Simulation summary

Within DFT-PBEsol, randomly placed Ga atoms on Cu sites in Cu (Fm-3m) (12.0 per 100 lattice sites) is found to have a density of states at the Fermi level of 0.30 states/(eV atom).